* alpha-Al2O3 in R-3c, rhombohedral, Zr–Zn complex (Zr(Al)–Zn(Al)), charge -1, spin 1/2, about C1 symmetry, nucleus: Al with 6 O at 1.85 to 2.01 Å, 3.52 Å from the atom with the most spin: HSE06 hybrid DFT (remark: the isotropic part lacks core polarization) principal ²⁷Al hyperfine value (smallest in size) 21.8 MHz, principal ²⁷Al hyperfine value (middle in size) 22.1 MHz, principal ²⁷Al hyperfine value (largest in size) 26.0 MHz
* AlN, Pd atom occupying an Al lattice site (Pd(Al)), charge 0, spin 3/2, about C3v symmetry, nucleus: Al with 4 N at 1.86 to 1.90 Å, 3.14 Å from the atom with the most spin, mean of 6 alike: HSE06 hybrid DFT (remark: the isotropic part lacks core polarization) principal ²⁷Al hyperfine value (smallest in size) -0.34 MHz, principal ²⁷Al hyperfine value (middle in size) -1.34 MHz, principal ²⁷Al hyperfine value (largest in size) -1.88 MHz